Computed values

Q: What does r2SCAN+rVV10 shifted to the HSE06 gap give for monoclinic NpSc₂Cs₃S₆ in No. 12?
A: The long-wavelength refractive index is 2.36, the high-frequency dielectric constant is 5.58, the n at 589 nm is 2.61, the long-wavelength Δn is 0.236, the optical birefringence at 589 nm is 0.454 and the direct absorption edge (α = 1 μm⁻¹) is 1.66 eV.

Q: What does r2SCAN+U give for monoclinic Mn₄Ca₃SrO₁₂ in No. 6?
A: The elastic tensor component C11 is 334 GPa, the elastic tensor component C12 is 133 GPa, the elastic tensor component C13 is 120 GPa, the elastic tensor component C22 is 336 GPa, the elastic tensor component C23 is 111 GPa and the elastic tensor component C33 is 325 GPa.

Q: What does DFT-r2SCAN give for tetragonal Sn₆InMg in No. 123?
A: The average volume per atom is 26.3 Å3/atom.

Q: What does DFT-r2SCAN give for monoclinic PdBaIO₆ in No. 5?
A: The me* is 3.40 mₑ.